DFT results

TiN(111), with a full layer of O in the places of the next N, and H on one O in three, surface O atom (bonded to 3 Ti; level with the adsorbate-free surface's top heavy atom) beside reacted O2 (turned into HO2 (with H from the slab, on Ti)), coverage 1.08 per nm² / PBEsol ΔSCF on r2SCAN+rVV10 geometries (remark: its lab check passed, but had no case like this; an idealized termination; other products may be lower) / core-level O 1s binding energy (from the Fermi level, calibrated to one measured line) 530.68 eV
antipolar Pbca-Hf₀.₅Zr₀.₅O₂ with 6.25% of the host cations replaced by titanium, polar-phase (111) in-plane lattice, ε_∥ = -2%, this phase in its lowest-energy epitaxial orientation, single quasirandom Hf₁₅Zr₁₅Ti₂O₆₄ supercell / r2SCAN+rVV10 / mean Bader charge of Ti 2.36 e / mean Bader charge of Hf 2.73 e / mean Bader charge of Zr 2.69 e / mean Bader charge of O -1.34 e
amorphous indium gallium oxide with an atomic In:Ga ratio of 1:1, O atom (bonded to 1 In and 3 Ga; 3.04 Å from the defect) at an O vacancy (charge 0; the missing O was bonded to 1 In and 2 Ga; nearest metals Ga at 1.7 Å, Ga at 1.7 Å, In at 2.5 Å, In at 2.9 Å and Ga at 3.2 Å) / HSE06 on r2SCAN geometries (remark: such values missed their lab check; a learned potential made the glass) / quadrupole coupling C_Q of ¹⁷O 3.85 MHz
amorphous In-Ga-Zn oxide (In:Ga:Zn = 4:2:3), O atom (bonded to 3 In and 1 Zn; 3.88 Å from the defect) at interstitial H (charge -1; as a hydroxyl; nearest metals In at 2.4 Å, In at 2.5 Å, Ga at 2.9 Å, Ga at 2.9 Å and In at 3.1 Å) / r2SCAN meta-GGA (remark: not checked against measurements; a learned potential made the glass; it may ionize in a larger cell; metals trap two of the electrons, and in HSE06 such forms are almost never as stable as charge +1; includes a lasting rearrangement of the glass; without the cell's charged background, about 0.2 eV higher per unit of positive charge; with the core hole its sign may differ) / initial-state O 1s binding-energy shift (relative to its element's mean in the defect-free film) -0.21 eV / initial-state O 1s binding-energy shift (relative to the same atom without the defect) 0.12 eV
InGaZnO₄ (amorphous, low density, 5.53 g/cm³), 9 non-hydroxyl O atoms (those within 4 Å of the defect) at interstitial H (charge +1; as a hydroxyl; nearest metals In at 2.6 Å, Ga at 2.6 Å, In at 3.0 Å, Ga at 3.0 Å and Zn at 3.5 Å) / r2SCAN meta-GGA (remark: not checked against measurements; a learned potential made the glass; includes a lasting rearrangement of the glass; without the cell's charged background, about 0.2 eV higher per unit of positive charge) / mean initial-state O 1s binding-energy shift (relative to the same atoms without the defect) -0.15 eV
unfunctionalized GaN(10-10), ordered monolayer of the thiol C18H38S (R-SH → RS* + H*, R = octadecyl, H* on a surface anion), 3.04 molecules/nm², 1 per cell / r2SCAN+rVV10 on rev-vdW-DF2 geometries (remark: not checked against measurements) / reaction energy per molecule (from the uncoated surface and the gas, negative if favourable) -4.41 eV
a-Al₂O₃/a-In₃GaZn₂O₈ stack, O atom (bonded to 1 Al at 1.74 Å, 1 Zn at 2.04 Å and 1 In at 2.12 Å; 2.7 Å from the defect's centre; 0.7 Å into the amorphous In3GaZn2O8 from the interface) at an O vacancy (charge +2; 2.8 Å into the amorphous In3GaZn2O8 from the interface) in a stack / PBEsol ΔSCF on HSE06 geometries (remark: atoms' shifts narrowly missed their lab check; one small model of the interface; includes a wider rearrangement of the stack; atoms move off their sites) / core-level O 1s binding-energy shift (relative to the same atom without the defect) -0.22 eV / initial-state part of the O 1s shift (relative to the same atom without the defect) -0.12 eV / final-state (screening) part of the O 1s shift (relative to the same atom without the defect) -0.10 eV
AsCuSiZr [P4/nmm], r2SCAN lattice parameters and atomic positions / r2SCAN + SOC + Boltzmann transport with a constant mean free path (remark: the same calculation in r2SCAN missed its lab check; a component's sign depends on the scattering that is assumed; so anisotropic that a polycrystal's value can lie far from the mean) / ordinary weak-field Hall coefficient at 295 K (negative if electron-like) (field along a) -9.68 ×10⁻¹⁰ m³/C / ordinary weak-field Hall coefficient at 295 K (negative if electron-like) (field along c) -0.983 ×10⁻¹⁰ m³/C / ordinary weak-field Hall coefficient at 295 K (negative if electron-like) (averaged over directions) -6.78 ×10⁻¹⁰ m³/C
gaseous Zr(O)H, name: hydridooxozirconium / ωB97X-D3(BJ) / Zr-O distance 1.719 Å / Zr-H distance 1.865 Å / H-Zr-O angle 106 degrees
O DB with two Al back bonds near the amorphous Al₂O₃/monolayer MoS₂ interface, in the amorphous Al₂O₃, 1.2 Å away from interface 1 / HISS (remark: one site in one model; shallow levels aren't counted; the defect moves or rebonds away from this site; includes a wider rearrangement of the stack; its depth differs with its charge) / stable charge with the Fermi level at the VBM of monolayer MoS2 1 e / stable charge with the Fermi level at the CBM of monolayer MoS2 -1 e
Be + Nb system (two neutral atoms in free space), for the lowest-energy unrestricted determinant found / scalar-relativistic r2SCAN / expectation value of S² (0.8 Å apart) 0.76 / expectation value of S² (0.9 Å apart) 0.77 / expectation value of S² (1 Å apart) 0.78 / expectation value of S² (1.1 Å apart) 0.80 / expectation value of S² (1.2 Å apart) 0.84 / expectation value of S² (1.3 Å apart) 0.94
α-aluminum oxide, hydrogen at the oxygen position (H_O), q = +1 / DFT (PBEsol) / on-site force constant of H (softest direction) 3.0 eV/Å² / on-site force constant of H (intermediate direction) 4.4 eV/Å² / on-site force constant of H (stiffest direction) 5.7 eV/Å²
gaseous GaMe2(SiH3)⁻, doublet, anion of: dimethyl(silyl)gallium / ωB97X-D3(BJ) / zero-point energy 2.561 eV
pristine Cu(111), reaction MoO2Cl2 → MoO2Cl* + Cl* at a full inhibitor layer of acetylacetone (enol) (bound by Hacac → C5H7O2* + ½ H2; 2.7 per nm²), less one molecule per cell,, 10 Pa gas pressure, 1.48 nm² cell / transition-state theory on rev-vdW-DF2//r2SCAN+rVV10 (remark: not checked against measurements; from a constrained structure, not a true saddle; the inhibitors move aside, over an unknown barrier; with estimated vibrations) / log10 of the rate constant of the reaction from the adsorbed state in s⁻¹ (400 °C) 13.1
gas-phase DEA reaction CF₂ClBr + e⁻ → CF₂Cl⁻ + Br / CCSD(T)//ωB97X-D3(BJ) (remark: not checked against measurements) / thermochemical threshold energy at 0 K 0.70 eV
gaseous CBrI3, name: bromotriiodomethane / ωB97M-V//ωB97X-D3(BJ) (remark: not checked against measurements) / adiabatic ionization energy (the cation is rearranged) 9.06 eV / vertical electron affinity 1.31 eV / adiabatic electron affinity 1.92 eV / anion vertical detachment energy 2.69 eV